According to hybrid DFT (HSE06), metavariscite-type InPO4·2H2O (001) (H (out of OH2) termination above OH (out of OH2), O, O, P, InOH, O2H, O2H, InOH, P, O, O and OH2, from the bulk band edges) has an ionization potential of 9.0 eV.
At the r²SCAN with HSE06 band edges level, a vacant bromine site (Va_Br) in Cu3P4S3Br3 [#62] (on the 8d position, fractional coordinates 0.2, 0.05, 0.84) shows a transition level above valence band (+1/-1) of 1.86 eV and a transition level below conduction band (+1/-1) of 0.85 eV.
At the hybrid DFT (HSE06) level, Cu4TiS4 (102) [#121] (Cu4TiS4 termination above Cu4TiS4, from the bulk band edges) shows an ionization potential of 5.7 eV.
At the DFT (r2SCAN) level, the (01-12) surface of corundum-type In2O3 [R-3c] (ending in O over In) shows a surface energy of 1.3 J/m².
At the r²SCAN with HSE06 band edges level, a substitutional carbon impurity at the nitrogen site (C_N) in MgHfN2 [#141] shows a unpaired electrons (charge +3) of 0.00, a unpaired electrons (charge 0) of 1 and a unpaired electrons (charge -1) of 0.00.
According to DFT (r2SCAN), Ruddlesden-Popper Ba2ZrO4 has a nearest neighbours (Zr–O) of 2.10 Å and a nearest neighbours (Ba–O) of 2.63 Å.
At the r²SCAN+U level, MgMnGe2O6 (010) [#15] (MgO2 termination above MnGe2O2) shows a moment within spheres of topmost atoms (Mn) of 4.04 μB.
According to hybrid DFT (HSE06), a complex of a substitutional oxygen impurity at the nitrogen site and a substitutional oxygen impurity at the nitrogen site (O_N–O_N) in AlN has a metastable transition level above valence band (+2/+1) of 4.37 eV, a metastable transition level below conduction band (+2/+1) of 1.23 eV, a metastable transition level above valence band (+1/0) of 4.15 eV, a metastable transition level below conduction band (+1/0) of 1.45 eV, a metastable transition level above valence band (0/-1) of 5.48 eV and a metastable transition level below conduction band (0/-1) of 0.12 eV.
According to DFT (r2SCAN), a complex of a substitutional yttrium impurity at the hafnium site and a vacant oxygen site (Y_Hf–Va_O) in HfSiO4 [#141] has a binding energy (positive if they attract) (Y_Hf(-1) + v_O(+2) → Y_Hf–v_O(+1)) of 0.99 eV, a binding energy (positive if they attract) (Y_Hf(-1) + v_O(0) → Y_Hf–v_O(-1)) of 0.36 eV, a binding energy (positive if they attract) (Y_Hf(-1) + v_O(-1) → Y_Hf–v_O(-2)) of -0.13 eV and a binding energy (positive if they attract) (Y_Hf(-1) + v_O(-2) → Y_Hf–v_O(-3)) of -0.96 eV.
According to DFT (r2SCAN), Cr2ZrTaO8 (110) [#65] (2 O termination above 2 Cr and, on the other side, 2 O termination above ZrTa) has a mean surface energy of 1.22 J/m² and a mean tensile surface stress averaged over directions of 0.7 N/m.
According to DFT (r2SCAN), BaIr2O6 (0001) [#162] (half a layer of Ba termination above 3 O) has a work function of 2.8 eV.
At the r²SCAN+rVV10 level, Cs3Al2Sb3 [#11] shows an energy above hull of 0.0 meV/atom, a cohesive energy of 2.85 eV/atom, a density of 4.55 g/cm³ and a formation energy with spin-orbit coupling of -0.575 eV/atom.